DFT results

| formula | system | method | remark | average Bader charge on the bonded Si neighbours prior to recoil [e] |
|---|---|---|---|---|
| Si(110) with an on-top H monolayer (one per top Si) plus an additional 4.8 HF per nm² | recoil ejection of F from the surface, T = 0 K, cell area A = 1.25 nm², outward recoil ⊥ surface, outermost F bound to 1 surface Si | DFT-r2SCAN | Bader's method divides the host's own bonds unreliably | 2.15 |